CuGaBTe4 [I-4], -2% uniaxial strain along [001] | GGA-PBE | density of states within about 0.2 eV of the Fermi level: 0.408 states/eV per atom | energy relative to the unstrained cell: 1.511 meV/atom | uniaxial stress, positive in tension: -0.842 GPa
InNi3 [I4/mmm] | GGA-PBEsol (remark: doubtful) | density of states within about 0.2 eV of the Fermi level: 1.068 states/eV per atom
AuF [Fm-3m] | r²SCAN | density of states within about 0.2 eV of the Fermi level: 0.826 states/eV per atom | mean Fermi velocity: 2.398 10⁵ m/s
breithauptite (nickel antimonide), started as P63/mmc | GGA-PBEsol | density of states within about 0.2 eV of the Fermi level: 0.504 states/eV per atom | mean Fermi velocity: 6.205 10⁵ m/s
AuAsH4 [Cmmm], at 4.5 GPa | PBE+D3(BJ) (remark: doubtful: the k-mesh, or the interpolation on it, may be too coarse) | density of states within about 0.2 eV of the Fermi level: 0.149 states/eV per atom
Ge2Pb3C3Sn2 [R3m] | r²SCAN | density of states within about 0.2 eV of the Fermi level: 0.191 states/eV per atom
Co3Ge2Se2 [R-3m], +2.4% uniaxial strain along [0001] | GGA-PBEsol | density of states within about 0.2 eV of the Fermi level: 0.675 states/eV per atom | energy relative to the unstrained cell: 4.040 meV/atom | uniaxial stress, positive in tension: 3.582 GPa
RuIr [Pm-3m], on the lattice of RuTa | WC | density of states within about 0.2 eV of the Fermi level: 1.818 states/eV per atom | mean Fermi velocity: 3.525 10⁵ m/s | spin polarisation near the Fermi level: -4.97 % | largest spin moment on one atom: 0.897 μB
BaCuP [P63/mmc] | r²SCAN | density of states within about 0.2 eV of the Fermi level: 0.142 states/eV per atom
Ba2BiTaO6 [P4/mmm] | revPBE | density of states within about 0.2 eV of the Fermi level: 0.104 states/eV per atom
titanium monosilicide [Cmmm], -2.4% uniaxial strain along [001] | WC | density of states within about 0.2 eV of the Fermi level: 0.583 states/eV per atom | mean Fermi velocity: 4.528 10⁵ m/s
TaWS3Te [P3m1] | GGA-PBEsol | density of states within about 0.2 eV of the Fermi level: 0.530 states/eV per atom